When the N–vacancy complex (N_C–V_Si) in 3C-silicon carbide (3C polytype, charge -1, spin 1, about C3v symmetry, nucleus: C with 4 Si at 1.87 to 1.91 Å, 2.97 Å from the atom with the most spin, mean of 3 alike) is calculated with r²SCAN on HSE06 geometries (remark: in a test radical the isotropic part was over 25% off the all-electron value), the ¹³C Fermi contact term a is 6.33 MHz and the dipolar part of the ¹³C hyperfine interaction, (A∥ − A_iso)/2 is 1.46 MHz.
When S on C's site next to a vacancy of C in C [Fd-3m] (charge -1, spin 1/2, about D3d symmetry, nucleus: C with 4 C at 1.54 to 1.55 Å, 3.18 Å from the atom with the most spin, mean of 6 alike) is calculated with HSE06, the ¹³C Fermi contact term a is 6.87 MHz, the dipolar part of the ¹³C hyperfine interaction, (A∥ − A_iso)/2 is 0.50 MHz, the net spin within the atom's Voronoi cell is 0.004 electrons, the s-orbital spin population in the atom's PAW sphere is 0.001 electrons and the N_p↑ − N_p↓ in the atom's PAW sphere is 0.001 electrons.